First-principles data

With r2SCAN-L, we obtain for Ag₂NiSiTe₄ (I4̄2m) a density of states within about 0.2 eV of the Fermi level of 0.675 states/eV per atom.

With PBEsol+DMFT, we obtain for Fe2PdAl2B2 (Cmmm) a theoretical band gap of 0.00 eV.